Simulation summary

anatase TiO2 with 1 Sc for Ti and 1 Ta for Ti in 8 formula units, lowest arrangement found, stress-free, space group P-42m, the ideal anatase cell's axes a ≤ b by r2SCAN+rVV10 (remark: this method missed its lab check) → soft TO mode frequency for E ∥ a 86 cm-1, frequency of the b-polarised soft phonon 86 cm-1, soft-mode frequency (E ∥ c) 354 cm-1, fraction of the a-axis ionic permittivity due to the soft mode 0.39, relative contribution of the soft mode to the lattice dielectric constant along b 0.39, soft-mode share of the c-axis lattice permittivity 0.73
PMe3 adsorbed on hydroxylated α-Al2O3(0001), with 15.3 bridging OH per nm², coverage 0.73 per nm², intact by RPBE-D3//r2SCAN+rVV10 (remark: not checked against measurements) → adsorption energy (negative if bound) -0.63 eV
heavily doped SiGe (F-43m) with 1.56% substitution of Si by B ([B] = 3.7×10²⁰ cm⁻³), ordered alloy, periodic array of neutral dopants, at the undoped r2SCAN lattice by r2SCAN meta-GGA (remark: the same calculation in HSE06 missed its lab check) → relative spin-orbit correction to the hole conductivity mass (host bands held rigid, equal hole density) 14 %
surface reaction (CH3)2NNH2_ads → CH3N(CH2)NH2_ads + H_ads on single-crystal Mo(110) by harmonic transition-state theory on r2SCAN+rVV10//rev-vdW-DF2 (remark: the same calculation in rev-vdW-DF2 missed its lab check on barriers) → log₁₀ of the forward rate constant k_f (s⁻¹) at 200 °C 8.5, log₁₀ of the forward rate constant k_f (s⁻¹) at 300 °C 9.3, log₁₀ of the forward rate constant k_f (s⁻¹) at 400 °C 9.8, log10 k_b (s⁻¹ per site, unit coverages) at 300 °C 0.4, log10 of the reactive sticking coefficient at 300 °C 0.0
gas-phase transition structure for the formation of Si(CH3)(OSiH3)2(OSiCl2(CH2CH2CH3)) and HCl from SiCl3(CH2CH2CH3) and Si(OH)(CH3)(OSiH3)2, singlet path; second reactant: a molecular model of a silanol beside a methyl; surface modeled: a low-k organosilicate by ωB97X-D3(BJ) → imaginary frequency magnitude 161 cm-1, total Hirshfeld charge of the reactant 1 fragment -0.14 e
gas-phase reaction PH2(NEtMe) → PH + HNEtMe by PBE0-D3(BJ) (remark: not checked against measurements) → ΔH_298K for the reaction 204.6 kJ/mol, molar reaction entropy Δ_rS_m at 298 K and 1 bar 155 J/(mol K)
iodine transfer from adsorbed SiI2N(C(CH3)(NCH3))(CH3) to the Co/Si-terminated CoSi(100) surface leaving adsorbed SiIN(C(CH3)(NCH3))(CH3) by r2SCAN+rVV10//rev-vdW-DF2 (remark: not checked against measurements; an adsorbate has partly split; close to its periodic image, so may depend on the cell's size; the slab's lower magnetic state isn't used) → reaction energy with each species adsorbed separately -0.32 eV
bixbyite In2O3, (N(O)–Ge(In)) defect complex, charge 0, C1 symmetry, local vibrational mode: the only one by RPBE at r2SCAN's lattice (remark: its lab check passed, but had no case like this) → harmonic wavenumber ν̃ 702 cm-1